CH2CHCCH* → CHCHCCH* + H* on Ir(100) / optB88-vdW//rev-vdW-DF2 (remark: not checked against measurements) / ΔrE for separately adsorbed species -0.23 eV
reaction Sc(MeCp)2* + H* → Sc(MeCp)* + MeCpH* on Sc/Si-terminated ScSi(010) (axes c < a < b), MeCpH: 1-methylcyclopentadiene / rev-vdW-DF2 (remark: this method missed its lab check; the saddle is only one stage's, and another may be higher; DFT didn't follow the whole path) / E_act vs. separately adsorbed reactants 2.32 eV